r²SCAN predicts that a sulvanite Cu3VS4(111) slab (top layer V, then 3 S and, on the other side, top layer 3 Cu, then S) has a mean surface excess energy per unit area of 0.68 J/m^2, an offset of the empty surface band minimum below the bulk CBM of 1.04 eV and an isotropic part of the mean tensile surface stress of 0.3 N/m. r2SCAN+rVV10 gives a Hg1 Se3 Zn2(33-1) slab (space group Cc) (top layer Se, then HgZn2Se2 and, on the other side, top layer HgZn2Se2, then Se) a mean surface excess energy per unit area of 0.46 J/m^2 and an isotropic part of the mean tensile surface stress of 0.3 N/m. r²SCAN predicts that a Cr3 Ga1 N1(110) slab (space group P-4m2) (top layer CrGaN, then 2 Cr and, on the other side, top layer 2 Cr, then CrGaN) has a mean surface excess energy per unit area of 1.95 J/m^2 and an isotropic part of the mean tensile surface stress of 1.3 N/m.